Calculated properties

PBEsol gives InGaAl2P4 in Amm2 a volume of 21.5 Å³ per atom. r²SCAN+D4 predicts that Cd2SiSeS3 in P1 has a calculated smallest direct gap of 2.469 eV. PBEsol gives Ge4SSe2Te in Cmmm a bulk modulus of 64 GPa. r2SCAN predicts that Rb3PTe4 in I-43m has a mean electron mass of 0.61 electron masses.